Calculated properties

Hf4ZrN4 (I4/m)
functional: r2SCAN
density of states within about 0.2 eV of the Fermi energy: 0.408 states/eV per atom

Ca2Al2O5 (Ima2), at 2 GPa
functional: HSE06
maximum first-shell O–neighbour separation r_max: 1.886 angstrom
volume strain ε_V: -1.224 %

NbIr2Ru (Cmcm)
functional: PBEsol
density of states within about 0.2 eV of the Fermi energy: 0.715 states/eV per atom

Ta2Nb2SiC2 (R3m), (0001) plane strained biaxially by +1.2%
functional: r2SCAN
remark: doubtful
energy difference ΔE with respect to the unstrained lattice: 3.146 meV per atom

ZrSn2S4Se2 (Cm), +1.6% uniaxial strain parallel to [010]
functional: HSE06+D3
calculated energy band gap: 1.34 eV

Zr3MoC4 (I4/mmm)
functional: r2SCAN
formation energy: -0.76 eV atom⁻¹

ordered PbS0.5Se0.5 (Pmn2_1)
functional: r2SCAN
V/N: 28.2 Å3/atom

Sr3Ca3HfO8 (C2/m), +1% uniaxial strain parallel to [001]
functional: HSE06
lattice constant a: 9.886 angstrom
unit cell dimension b: 9.832 angstrom
cell length c: 6.973 angstrom
density: 4.754 g/cm^3
mean nearest-neighbor separation: 2.289 angstrom
shortest Hf–neighbor distance in the first coordination shell: 2.089 angstrom